Computed values

- Hf2ZrTi2O10 in R3m: PBEsol computed smallest direct gap 1.919 eV
- GeSb2S4 in #160, at 3 GPa: HSE06 (remark: doubtful: the step to a band edge, which was taken from another method's bands, may not hold here) computed smallest direct gap 0.155 eV